Formula; Space group; Method; Remark; Energy of mixing from VWB2 and VWC2 in the Amm2 structure [meV/atom]
B3 C1 V2 W2; Cm; DFT-PBEsol; doubtful: the cell and its end members may not have kept one structure; 110.7
B1 C1 V1 W1; Pm; SCAN; doubtful: it includes the strain energy of another functional's geometry; 247.4
V2W2BC3; Cm; vdW-DF-cx; doubtful: it includes the strain energy of another functional's geometry; 333.2